DFT results

r2SCAN gives Al at a substitutional site in cubic diamond (C) (total magnetization (μB): 2 for q = +1, 1 for q = 0) (remark: less sure for a partly filled level; one charge would lose its carrier to a band; such values missed their lab check) a relaxation energy (charge +1, from the geometry of charge 0) of 0.06 eV, a Huang Rhys factor (charge +1, from the geometry of charge 0) of 0.55, an effective phonon energy (charge +1, along the +1/0 configuration coordinate) of 105 meV, a relaxation energy (charge 0, from the geometry of charge +1) of 0.05 eV, a Huang Rhys factor (charge 0, from the geometry of charge +1) of 0.43 and an effective phonon energy (charge 0, along the +1/0 configuration coordinate) of 112 meV.
RPBE on rescaled r2SCAN geometries gives an isolated [100] nanowire with a diameter of 1.06 nm, made of MoSi₂ [I4/mmm] (21 atoms/cell, cell formula Mo₇Si₁₄) (remark: this method missed its lab check on elements' work functions) a work function of 4.60 eV.
HSE06 gives near-interface H interstitial in Si₃N₄/Si(001) (host a-Si₃N₄, depth from interface 2: 1.3 Å, bonded neighbors: 1 N at q = +1, 1 Si at q = -1) (remark: one site in one model; shallow levels aren't counted) a stable charge across the gap of Si of 1 e.
r2SCAN gives substitutional F on the C site in 4H-SiC (at a cubic (k) C lattice site, total spin moment 1 μB in the +2 charge state and 0 μB in the +1 charge state) (remark: one charge is never the lowest (negative U); such values missed their lab check) an emission width at 0 K (electron capture at charge +2) of 0.30 eV.
PBEsol gives the band of the bend of NH bonded to two Si (mixed with the antisymmetric Si-N stretch of NH bonded to two Si; the higher in wavenumber of 2 such; 9 modes per cell) on β-Si₃N₄(0001) with 6.0 NH₂/nm² and 6.0 NH/nm² (A_cell = 1.5 nm²) (remark: not checked against measurements; rough, from few k-points) an infrared intensity (per cell, summed over both in-plane directions) of 1900 km/mol.
RPBE on r2SCAN geometries gives a Si interstitial defect in WC [P6̄m2] (remark: not checked against measurements) a solution energy (against bulk Si) of 5.57 eV.
r2SCAN+rVV10 predicts that the noncentrosymmetric orthorhombic Pca2₁ polymorph of HfO₂ (coherently strained (001) film, -1% biaxial, single ferroelectric domain, 1-axis long, 3-axis parallel to the fluorite-referenced polarization) (remark: not checked against measurements) has a piezoelectric constant e33 of -1.11 C/m², a piezoelectric constant e31 of -1.19 C/m², a piezoelectric constant e32 of -1.43 C/m², a piezoelectric constant e15 of -0.12 C/m² and a piezoelectric constant e24 of 0.71 C/m².
RPBE//rev-vdW-DF2 predicts that dissociation of adsorbed RhH into adsorbed Rh and adsorbed H on Al/Rh-terminated RhAl(110) (remark: this method puts whole depositions too far uphill) has a reaction energy (each species adsorbed separately) of -0.01 eV.
HSE06 on r2SCAN geometries gives an O atom (bonded to 1 In, 1 Ga and 2 Zn; 3.22 Å from the defect) at an O vacancy (charge 0; the missing O was bonded to 2 In and 1 Ga; nearest metals In at 1.5 Å, In at 2.0 Å, Ga at 2.9 Å, Ga at 3.2 Å and In at 3.2 Å) in low-density a-InGaZnO₄ model with ρ = 5.53 g·cm⁻³ (remark: such values missed their lab check; a learned potential made the glass) a quadrupole coupling C_Q of ¹⁷O of -2.92 MHz.
rev-vdW-DF2 predicts that breakdown of Hf(HBr)(NH)Br₂ already adsorbed on Hf/N-terminated HfN(100) into Hf(NH)Br₂* and HBr* (remark: freeing the products takes more than this barrier; a reactant or product has no intact minimum; further bonds break past the saddle) has a Hf-Br distance in the transition state (breaking bond) of 3.84 Å, a magnitude of the transition state's imaginary frequency (rigid slab) of 36 cm-1, a net Bader charge on the adsorbate in the transition state of -0.69 e and a zero-point correction to the forward barrier of 0.02 eV.
HSE06 predicts that Al on Hf's site in a stack of monoclinic HfO2(010) between W(110) electrodes with 5.6 more O per nm² (10.6 Å from the electrode's outer plane at interface 2, in the monoclinic HfO2, at a site bonded to 7 O, 9.4×10¹³ per cm²) (remark: one site in one model; includes a wider rearrangement of the stack; a hybrid's energy for a metal is a doubtful reference; not checked against measurements) has a formation energy at the electrode's Fermi level (against fcc Al and hcp Hf) of 2.51 eV.
PBEsol gives Mn_5 on monolayer h-BN (minimum-energy configuration found, non-reacted with the surface) (remark: the same calculation in r2SCAN+rVV10 missed its lab check; the program warned about an electronic state; a cluster changed between flat and heaped in this method; the flat form may be barely stable, or a saddle; its magnetic state differs between methods) a binding energy per atom against isolated adatoms (positive if bound) of 1.84 eV, an energy to detach one atom as an isolated adatom of 3.68 eV, a binding energy per atom against free atoms (positive if bound) of 1.92 eV and an energy to split into adsorbed clusters of 3 and 2 atoms of 4.56 eV.
ωB97M-V without VV10//ωB97X-D3(BJ) gives gaseous Sb(OH)3 (name: trihydroxoantimony) (remark: not checked against measurements) a mean static electronic polarizability of 7.71 Å³.
LDA on r2SCAN+rVV10 geometries predicts that an unsupported ultrathin film of alpha-phase Al₂O₃ (corundum, R3̄c) consisting of 6 cation layers parallel to (112̄0) (indexing cell 4.8 Å × 4.8 Å × 13.0 Å, H₂O uptake of 4 per 36 Å² per side) (remark: not checked against measurements) has an energy relative to the bulk α (corundum, R-3c) phase and free H2O at 0 K of -201.5 meV per cation.
ωB97M-V/C-PCM//B3LYP-D4 gives the aqueous cleavage of the Ge-H bond of GeH(GeH3)2-H (a cluster model of germanium) by water (helped by NH3) (3 extra explicit H2O, [etchant] = 1 M, direct route, no adduct) (remark: this method missed its lab check) a Gibbs energy of the reactant complex relative to the separated reactants (25 °C) of 42.7 kJ/mol, a Gibbs energy of the transition state relative to the separated reactants (Ge-O forms, Ge-H breaks and H transfer, 25 °C) of 151.1 kJ/mol and a Gibbs energy of the product complex relative to the separated reactants (25 °C) of 31.9 kJ/mol.
RPBE on rescaled rev-vdW-DF2 geometries gives the Si-terminated PtSi(011) slab with Ru substituted at one Si site 1.9 Å below the surface (b < a < c setting, Ru relaxes off-site) (remark: the same calculation in rev-vdW-DF2 missed its lab check on pure metals; a whole plane shifted sideways, so it may depend on the slab's size; metastable, as a structure with a displaced host atom lies lower) a substitution energy (Ru taken from solid Ru, Si returned to solid Si) of 1.97 eV and a segregation energy (from the like site 5.1 Å deep, negative if this site is favored) of -0.36 eV.
transition-state theory on rev-vdW-DF2//r2SCAN+rVV10 gives H2O adsorbed on a full inhibitor layer of ethanol (bound by EtOH → C2H5O* + ½ H2; 6.7 per nm²) on clean (110) facet of W (1.48 nm² slab cell, gas phase at 10 Pa) (remark: r2SCAN+rVV10 missed its lab check on layers' densities and losses; includes a rearrangement of the surface) a log10 of the equilibrium fractional coverage by the intact molecule, ignoring reactions (250 °C) of -9.4.
r2SCAN+rVV10 predicts that polar orthorhombic (Pca21) ZrO₂ with Ga on 6.25% of the cation sites and compensating vacancies on 1.56% of the O sites ((001) film, εxx = εyy = -3%, single SQS cell (Zr₃₀Ga₂O₆₃)) (remark: not checked against measurements) has a lattice constant a of 5.103 Å, a lattice constant b of 4.899 Å and a lattice constant c of 5.178 Å.
r2SCAN-D4//ωB97X-D3(BJ) gives TeOF → TeO + F (gas phase) (remark: not checked against measurements) a bond dissociation energy at 0 K of 3.71 eV.
scalar-relativistic MP2 gives the bromine–technetium neutral-atom pair in isolation (lowest-energy electronic solution found, vs. two non-interacting atoms) (remark: not checked against measurements) an interaction energy (1 Å apart) of 180.0 eV, an interaction energy (1.1 Å apart) of 114.0 eV, an interaction energy (1.2 Å apart) of 71.75 eV, an interaction energy (1.3 Å apart) of 45.06 eV, an interaction energy (1.4 Å apart) of 28.11 eV and an interaction energy (1.5 Å apart) of 17.28 eV.
RPBE on r2SCAN+rVV10 geometries gives a ferroelectric Pca2_1 ZrO₂(001) film sandwiched between Ti(0001) electrodes under short-circuit conditions (monodomain layer 8 cation planes thick, abrupt junctions, hcp Ti strained to be commensurate with it, P taken as the difference from cubic fluorite) (remark: not checked against measurements; the film became distorted at an interface) an out-of-plane electric field in the film (negative if it opposes the polarization) of -0.3 MV/cm.
r2SCAN+rVV10 predicts that rutile TiO2 with 2 In for Ti and 1 O vacancy in 12 formula units (lowest arrangement found, stress-free, space group Pm, the ideal rutile cell's axes a ≤ b) (remark: not checked against measurements; the rutile cell can't hold a distortion that may lower it; the cell is polar, so this may be a frozen ferroelectric's response; undoped rutile TiO2 comes out much too soft; includes local shifts around the defects) has an ionic polarization from formal charges of 8.1 μC/cm².
PW6B95-D3(BJ)//ωB97X-D3(BJ) predicts that the reactant complex of the gas-phase abstraction Ru(EtCp)(dmpd) + H → Ru(CH3C(CH2)CHC(CH2)CH2)(EtCp) + H2 (doublet; dmpd: 2,4-dimethylpentadienyl) (remark: not checked against measurements) has an enthalpy at 298 K relative to the separated reactants of -78.3 kJ/mol.
r2SCAN+rVV10 predicts that atomic N adsorbed on fluorinated bixbyite In2O3(111), with 3.4 bridging F per nm² (coverage of 0.56 × 10¹⁴ cm⁻²) (remark: not checked against measurements; the gap nearly closes, so it's sensitive to the cell and method; a bond of the surface opens) has an adsorption energy (negative if bound) of -1.69 eV and an adsorption energy (against half a free N2 molecule) of 3.10 eV.